DFT results

triclinic Ga6PAs2Sb3 (P1, no. 1), Te atom occupying a Sb lattice site (site 3 of 3), on 1 of 6 sublattice sites
functional: HSE06
calculated largest Eg near the Fermi energy: 0.383 eV
calculated HOMO-LUMO gap: 0.000 eV

tetragonal Ti3Ag4 intermetallic (I4/mmm, no. 139), neutral Ag vacancy (next to 9 Ag and 5 Ti), supercell of 35 atoms
functional: optB88-vdW
DOS near EF (about ±0.4 eV): 0.722 states/eV per atom
DOS spin polarization near EF: 5.88 %
net μ_spin per cell: 3.612 Bohr magnetons
maximum local spin moment: 0.822 Bohr magnetons